Y12Ni6Pt (Im-3)
functional: DFT (r2SCAN)
volume: 23.3 Å³ per atom

CeAm2P3 (Immm)
functional: r2SCAN+rVV10
volume: 24.1 Å³ per atom

Pt2AuB (R3m)
functional: DFT (r2SCAN)
volume: 14.5 Å³ per atom

NiPd12Cu6 (R-3)
functional: DFT (r2SCAN)
volume: 13.8 Å³ per atom

Na3UNp2S6 (C2/m)
functional: DFT (r2SCAN)
volume: 24.1 Å³ per atom

Zr2FeCo (Fm-3m)
functional: DFT (r2SCAN)
volume: 16.4 Å³ per atom

MgCoF5 (P21/c)
functional: r2SCAN+U
volume: 11.8 Å³ per atom

BaAu3Si (R3m)
functional: DFT (r2SCAN)
volume: 23.3 Å³ per atom